Relaxed structures from a DFT study of these cases:
- an O dangling bond (backed by two Hf) with Cl in place of the O near the interface of amorphous HfO2 on monolayer MoS2
- an O dangling bond (backed by two Hf) near the interface of amorphous HfO2 on monolayer MoS2

They can include metastable forms and reference structures, such as a clean host or a free molecule. Learned potentials proposed many of the starting structures, and made any amorphous part.

A periodic cell (ClH7Hf46Mo16O95S32), relaxed in r2SCAN+rVV10:
197
Lattice="12.6898 0 0 0 10.9897 0 0 0 19.6023" pbc="T T T"
S 12.439 9.523 1.548
S 1.318 1.274 1.583
S 4.475 1.276 1.586
S 7.645 1.277 1.564
S 10.84 1.282 1.591
S 2.896 4.011 1.601
S 6.062 4.015 1.572
S 9.245 3.989 1.598
S 12.431 4.013 1.576
S 1.327 6.763 1.567
S 4.468 6.779 1.596
S 7.654 6.768 1.555
S 10.852 6.768 1.564
S 2.914 9.528 1.573
S 6.066 9.522 1.591
S 9.254 9.534 1.582
Mo 12.425 0.346 3.133
Mo 2.896 0.358 3.148
Mo 6.067 0.359 3.14
Mo 9.233 0.369 3.129
Mo 4.488 3.104 3.149
Mo 7.652 3.103 3.132
Mo 10.841 3.116 3.149
Mo 2.902 5.851 3.145
Mo 6.075 5.854 3.121
Mo 9.245 5.852 3.107
Mo 12.431 5.853 3.124
Mo 1.327 8.596 3.115
Mo 4.489 8.605 3.145
Mo 7.653 8.594 3.119
Mo 10.857 8.596 3.105
Mo 1.315 3.099 3.157
S 9.255 9.49 4.638
S 1.295 1.255 4.697
S 4.484 1.271 4.706
S 7.647 1.279 4.696
S 10.816 1.272 4.684
S 2.913 4.025 4.713
S 6.08 4.032 4.687
S 9.24 4.036 4.69
S 12.424 4.044 4.697
S 1.321 6.773 4.691
S 4.502 6.766 4.69
S 7.667 6.768 4.669
S 10.823 6.764 4.657
S 2.897 9.506 4.696
S 6.083 9.512 4.703
S 12.437 9.494 4.66
H 9.012 10.134 6.68
H 11.229 7.468 6.998
H 9.016 3.42 7.134
O 2.483 2.067 7.201
O 12.057 2.605 7.33
O 11.906 10.7 7.264
H 6.277 5.452 7.423
O 12.119 7.548 7.365
O 9.151 10.815 7.35
Hf 10.721 1.222 7.538
O 6.674 6.333 7.543
O 1.585 4.793 7.584
O 3.629 6.661 7.603
O 5.321 3.909 7.769
O 4.304 9.829 7.798
O 8.943 2.84 7.913
O 1.901 9.81 7.951
O 5.164 1.124 8.241
Hf 3.59 4.767 8.24
Hf 3.095 0.548 8.297
Hf 1.038 2.884 8.322
O 11.013 5.017 8.317
Hf 12.654 9.32 8.397
Hf 0.097 5.851 8.538
O 7.558 9.009 8.456
Hf 6.586 2.621 8.638
Hf 3.252 8.255 8.619
Hf 5.974 10.246 8.826
O 1.296 7.537 9.038
O 7.494 0.71 9.231
Hf 7.196 7.079 9.241
O 1.041 1.14 9.277
O 10.467 0.74 9.437
O 9.108 6.465 9.392
O 10.698 8.88 9.394
Hf 9.092 10.093 9.393
O 2.977 3.232 9.548
O 7.468 4.439 9.536
Hf 9.601 4.431 9.58
O 5.291 8.122 9.559
O 0.594 4.292 9.885
O 3.699 5.595 10.123
O 3.169 0.209 10.299
O 0.445 9.729 10.347
O 12.179 6.576 10.413
O 5.943 2.575 10.503
O 11.118 3.226 10.551
O 3.055 8.322 10.752
O 8.433 8.573 10.831
O 5.792 10.605 10.762
Hf 10.203 7.384 10.912
O 8.553 2.689 10.995
O 6.505 6.264 11.076
Hf 1.164 0.551 11.171
Hf 0.878 7.95 11.152
Hf 10.306 1.606 11.302
Hf 4.62 6.999 11.284
O 8.866 10.968 11.301
Hf 7.096 1.101 11.413
Hf 2.925 4.041 11.401
O 10.245 5.37 11.355
Hf 6.846 4.2 11.53
Hf 12.193 4.714 11.606
Hf 4.04 10.219 11.836
O 1.512 5.496 11.926
O 1.782 2.344 12.057
O 11.638 8.3 12.094
O 12.048 0.801 12.182
O 4.878 4.314 12.24
O 5.252 8.636 12.47
O 2.084 10.294 12.474
Hf 8.264 9.337 12.745
O 4.55 0.66 13.028
O 6.854 2.479 13.021
O 8.196 4.724 13.019
O 9.28 7.434 12.966
O 1.506 7.939 13.011
O 3.765 6.601 13.127
O 7.143 10.921 13.176
O 9.811 1.737 13.282
O 12.305 3.621 13.336
O 9.969 9.877 13.482
O 2.785 4.067 13.634
O 12.201 6.196 13.595
Hf 1.801 6.124 13.958
Hf 11.077 7.988 14.016
Hf 11.19 0.4 14.116
Hf 1.325 2.641 14.104
O 6.03 5.997 14.186
Hf 8.542 3.059 14.26
Hf 5.043 7.8 14.323
Hf 5.902 0.926 14.437
Hf 4.636 4.511 14.398
Hf 8.07 6.325 14.381
O 7.208 8.351 14.4
Hf 1.617 9.506 14.359
O 12.263 9.629 14.534
O 1.707 0.592 14.637
O 3.572 9.152 14.818
O 4.793 2.552 15.109
Hf 11.584 4.836 15.124
O 10.011 6.23 15.103
O 12.447 1.81 15.322
O 0.957 4.619 15.269
O 10.195 3.335 15.43
O 3.439 5.862 15.447
O 1.413 7.587 15.35
O 7.526 1.839 15.52
O 7.827 4.569 15.502
O 5.719 10.329 15.644
O 10.179 0.606 15.78
O 9.9 8.807 15.835
O 2.271 2.642 16.069
O 12.013 6.652 16.318
O 5.26 7.833 16.354
O 7.889 6.95 16.507
O 5.274 4.555 16.561
Hf 7.103 8.928 16.585
O 1.637 9.734 16.614
Hf 1.265 0.777 16.687
Hf 3.912 9.574 16.826
Hf 11.224 2.177 17.009
Hf 10.216 7.23 17.037
Hf 4.221 2.492 17.069
O 11.883 4.153 17.079
Hf 1.246 4.041 17.248
Hf 0.842 7.802 17.205
O 8.069 10.584 17.151
O 3.324 0.577 17.267
Hf 7.105 5.094 17.282
Hf 10.248 10.277 17.324
O 12.059 0.206 17.394
Hf 3.788 6.056 17.419
Hf 7.72 1.604 17.488
O 1.631 5.986 17.807
O 3.068 7.981 17.777
O 5.764 1.54 17.865
O 11.624 8.552 17.869
O 0.556 2.282 17.984
O 3.261 4.052 18.023
O 5.66 9.487 18.125
O 9.725 1.378 18.153
O 7.626 3.472 18.15
O 8.975 8.578 18.227
O 5.641 6.149 18.506
H 5.849 10.364 18.496
Cl 9.511 5.465 18.561
H 5.806 6.962 18.999
H 8.893 8.456 19.179

A periodic cell (ClH7Hf46Mo16O95S32), relaxed in HSE06+D3(BJ):
197
Lattice="12.6898 0 0 0 10.9897 0 0 0 19.6023" pbc="T T T"
S 1.251 1.262 1.602
S 4.414 1.264 1.602
S 7.588 1.266 1.595
S 10.774 1.274 1.622
S 2.831 3.999 1.612
S 6.005 4.003 1.595
S 9.183 3.986 1.625
S 12.362 4.005 1.601
S 1.258 6.753 1.586
S 4.409 6.767 1.611
S 7.594 6.759 1.586
S 10.786 6.762 1.6
S 2.848 9.516 1.59
S 6.005 9.509 1.61
S 9.185 9.52 1.62
S 12.367 9.514 1.578
Mo 2.832 0.348 3.143
Mo 6.004 0.348 3.14
Mo 12.364 0.339 3.14
Mo 9.17 0.358 3.142
Mo 4.423 3.093 3.141
Mo 7.589 3.093 3.14
Mo 2.838 5.839 3.135
Mo 6.011 5.842 3.124
Mo 9.181 5.844 3.122
Mo 12.367 5.844 3.13
Mo 1.261 8.586 3.115
Mo 4.423 8.594 3.141
Mo 7.586 8.582 3.13
Mo 10.791 8.588 3.122
Mo 1.251 3.089 3.152
Mo 10.777 3.108 3.155
S 9.185 9.481 4.634
S 12.379 9.487 4.647
S 1.241 1.249 4.677
S 4.419 1.261 4.679
S 7.579 1.268 4.681
S 10.76 1.265 4.671
S 2.848 4.014 4.681
S 6.009 4.019 4.667
S 9.175 4.026 4.678
S 12.366 4.034 4.678
S 1.263 6.762 4.667
S 4.431 6.755 4.665
S 7.597 6.756 4.658
S 10.765 6.756 4.652
S 2.833 9.498 4.671
S 6.01 9.502 4.682
H 9.036 10.144 6.677
H 11.268 7.47 6.957
H 9.022 3.423 7.122
O 2.487 2.067 7.203
O 12.064 2.606 7.334
O 12.142 7.559 7.348
O 11.912 10.707 7.259
O 9.164 10.816 7.351
Hf 10.731 1.228 7.536
H 6.295 5.461 7.455
O 1.602 4.803 7.597
O 6.71 6.332 7.561
O 3.634 6.667 7.635
O 5.333 3.928 7.796
O 4.31 9.845 7.808
O 8.958 2.85 7.9
O 1.907 9.823 7.946
O 5.174 1.135 8.245
Hf 3.097 0.558 8.299
Hf 1.049 2.897 8.318
Hf 3.602 4.778 8.272
O 11.016 5.051 8.311
Hf 12.661 9.329 8.39
Hf 0.105 5.864 8.541
O 7.565 9.029 8.471
Hf 3.252 8.276 8.617
Hf 6.594 2.632 8.65
Hf 5.981 10.266 8.83
O 1.294 7.561 9.039
O 7.501 0.717 9.238
Hf 7.21 7.103 9.248
O 1.069 1.159 9.284
O 10.471 0.747 9.434
O 9.109 6.471 9.411
O 10.711 8.882 9.392
Hf 9.108 10.1 9.395
O 2.968 3.254 9.565
O 7.5 4.414 9.553
Hf 9.625 4.446 9.577
O 5.303 8.133 9.559
O 0.561 4.298 9.861
O 3.73 5.579 10.16
O 3.182 0.212 10.304
O 0.453 9.75 10.341
O 12.209 6.585 10.424
O 5.963 2.578 10.516
O 11.112 3.234 10.562
O 3.067 8.326 10.736
O 8.461 8.579 10.84
O 5.804 10.607 10.765
Hf 10.226 7.389 10.912
O 8.561 2.678 11.024
O 6.505 6.258 11.063
Hf 1.186 0.561 11.172
Hf 0.888 7.98 11.15
Hf 10.316 1.609 11.306
O 10.273 5.383 11.349
Hf 4.633 7.021 11.274
O 8.881 10.969 11.303
Hf 7.112 1.101 11.42
Hf 2.977 4.028 11.438
Hf 6.873 4.195 11.543
Hf 12.215 4.716 11.604
Hf 4.059 10.237 11.844
O 1.535 5.45 11.937
O 1.815 2.339 12.073
O 11.658 8.304 12.092
O 12.066 0.813 12.177
O 4.918 4.28 12.277
O 5.242 8.639 12.478
O 2.099 10.288 12.467
Hf 8.295 9.342 12.752
O 4.582 0.674 13.025
O 6.886 2.471 13.036
O 8.216 4.726 13.034
O 9.303 7.443 12.975
O 1.54 7.928 12.999
O 3.796 6.579 13.119
O 7.159 10.914 13.173
O 9.839 1.74 13.286
O 12.334 3.629 13.338
O 9.995 9.881 13.487
O 12.228 6.203 13.609
O 2.817 4.061 13.653
Hf 1.823 6.119 13.954
Hf 11.098 7.997 14.014
Hf 11.22 0.405 14.11
Hf 1.346 2.644 14.109
O 6.059 6.001 14.197
Hf 8.572 3.063 14.266
Hf 5.055 7.787 14.321
Hf 5.932 0.937 14.434
Hf 4.665 4.516 14.411
Hf 8.098 6.331 14.398
O 7.225 8.351 14.4
Hf 1.639 9.498 14.354
O 12.293 9.636 14.508
O 1.72 0.585 14.638
O 3.594 9.148 14.816
O 4.822 2.553 15.125
Hf 11.614 4.842 15.131
O 10.045 6.247 15.114
O 12.473 1.81 15.32
O 0.984 4.612 15.273
O 1.415 7.587 15.339
O 10.226 3.342 15.425
O 3.469 5.879 15.444
O 7.554 1.843 15.523
O 7.862 4.581 15.512
O 5.737 10.338 15.642
O 10.215 0.607 15.776
O 9.98 8.8 15.838
O 2.291 2.632 16.072
O 12.048 6.615 16.361
O 5.272 7.846 16.353
O 7.909 6.969 16.521
O 5.3 4.568 16.564
Hf 7.096 8.942 16.579
O 1.668 9.728 16.606
Hf 1.293 0.771 16.683
Hf 3.924 9.565 16.822
Hf 11.253 2.168 17.003
Hf 4.244 2.477 17.076
O 11.908 4.135 17.081
Hf 10.265 7.233 17.055
O 8.098 10.572 17.138
Hf 1.267 4.03 17.25
Hf 0.877 7.787 17.205
O 3.345 0.573 17.271
Hf 7.136 5.098 17.29
Hf 10.284 10.276 17.315
O 12.089 0.205 17.391
Hf 3.81 6.044 17.422
Hf 7.748 1.597 17.488
O 1.67 5.971 17.812
O 3.084 7.973 17.775
O 5.794 1.539 17.873
O 11.687 8.543 17.872
O 0.584 2.272 17.979
O 3.284 4.039 18.014
O 9.749 1.363 18.144
O 7.661 3.468 18.132
O 5.669 9.518 18.119
O 9.067 8.602 18.247
O 5.654 6.127 18.517
H 5.843 10.41 18.45
Cl 9.51 5.491 18.596
H 5.821 6.881 19.085
H 9.007 8.509 19.2
